{"formula": "near-interfacial O_i defect in an a-HfO2/a-InGaZnO4 stack", "case": "4.5 Å into the amorphous InGaZnO4 from interface 2, bonded to 2 O at charge +2, bonded to 1 In + 2 Zn at charge -2", "xc": "HSE", "remark": "one site in one model; a metastable level; the glass itself may hold the carrier; its depth differs with its charge; this method missed its lab check", "ε(0/-1) − E_VBM, a-InGaZnO4 [eV]": 1.83, "energy from the 0/-1 transition level up to the amorphous InGaZnO4 CBM [eV]": 0.79, "ε(0/-1) − E_VBM, a-HfO2 [eV]": 1.28, "energy from the 0/-1 transition level up to the amorphous HfO2 CBM [eV]": 4.27}
{"formula": "N_O defect near the interface between amorphous Al2O3 and the amorphous InGaZnO4 beneath it", "case": "0.6 Å into the amorphous InGaZnO4 from interface 2, at a site bonded to 1 Al + 1 Ga + 1 In", "xc": "r²SCAN", "remark": "one site in one model; the glass itself may hold the carrier; not converged with the cell's size; the same calculation in HSE06 missed its lab check", "ε(+1/0) − E_VBM, a-InGaZnO4 [eV]": 1.03}
{"formula": "C on O's site with added H near the interface of amorphous SiO2 on amorphous InGaZnO4 (model 2)", "case": "1.9 Å into the amorphous InGaZnO4 from interface 1", "xc": "HSE", "remark": "one site in one model; a metastable level; the glass itself may hold the carrier; includes a wider rearrangement of the stack; an unsure charge correction; its depth differs with its charge; this method missed its lab check", "ε(+4/+3) − E_VBM, a-InGaZnO4 [eV]": 1.93}